Calculated properties

| formula | space group | case | method | remark | result |
|---|---|---|---|---|---|
| monoclinic GaScO3 | C2/m | - | GGA-PBEsol | doubtful | directionally averaged hole effective mass (harmonic mean) 1.354 m_e |
| trigonal SnHfSe4 | P-3m1 | - | optB88-vdW | - | directionally averaged hole effective mass (harmonic mean) 0.500 m_e |
| orthorhombic calcium carbonate | Pnma | biaxial ε_∥ = -1%, (010) plane | PBE+D3(BJ) | doubtful | directionally averaged hole effective mass (harmonic mean) 2.855 m_e |
| orthorhombic Pt3Cs2S2Se2 | Fmm2 | [100] axis strained uniaxially by -1.5% | GGA-PBEsol | - | directionally averaged hole effective mass (harmonic mean) 0.999 m_e; E(ε) − E(0) 0.779 meV/atom; stress along the uniaxial loading direction (positive for tension) -0.588 GPa |
| K2NiF4-type strontium orthotitanate | - | - | GGA-PBEsol | - | directionally averaged hole effective mass (harmonic mean) 1.471 m_e |
| orthorhombic Cu2Ag2OS | Cmm2 | [100] axis strained uniaxially by -3% | GGA-PBE | - | directionally averaged hole effective mass (harmonic mean) 0.360 m_e; E(ε) − E(0) 1.179 meV/atom; stress along the uniaxial loading direction (positive for tension) -0.630 GPa |
| ZrO2 | P42/nmc | +2% uniaxial strain along [110] | GGA-PBEsol | doubtful | directionally averaged hole effective mass (harmonic mean) 1.394 m_e |
| trigonal ordered Sc0.25In0.25Al0.5N | P3m1 | - | GGA-PBE | - | directionally averaged hole effective mass (harmonic mean) 0.841 m_e |
| high quartz (silicon dioxide) | - | biaxial ε_∥ = -0.8%, (0001) plane | GGA-PBEsol | doubtful | directionally averaged hole effective mass (harmonic mean) 2.894 m_e |
| trigonal Zn5CdS5Se | P3m1 | - | revPBE+D3(BJ) | - | directionally averaged hole effective mass (harmonic mean) 0.435 m_e |
| cubic lead(II) fluoride | - | - | GLLB-SC | doubtful | directionally averaged hole effective mass (harmonic mean) 6.189 m_e |
| Sc5InN6 | C2/m | - | GGA-PBEsol | - | directionally averaged hole effective mass (harmonic mean) 0.518 m_e |
| α-HScO2 | Pnma | - | rSCAN | - | directionally averaged hole effective mass (harmonic mean) 2.371 m_e |
| rhombohedral ordered NaTa0.5Nb0.5O3 | R3 | pressurized to 4 GPa | WC | doubtful | directionally averaged hole effective mass (harmonic mean) 4.787 m_e |
| orthorhombic ordered SrHf0.5Ti0.5O3 | Amm2 | biaxial ε_∥ = -1%, (001) plane | GGA-PBEsol | doubtful | directionally averaged hole effective mass (harmonic mean) 1.311 m_e |
| rhombohedral ordered AlTe0.5Se0.5 | R3m | - | LDA | - | directionally averaged hole effective mass (harmonic mean) 0.381 m_e; Hill-averaged shear modulus G_H 17.87 GPa; isotropic Young's modulus in the Voigt–Reuss–Hill (VRH) scheme 44.73 GPa; elastic modulus C11 84.58 GPa; elastic modulus C12 22.79 GPa |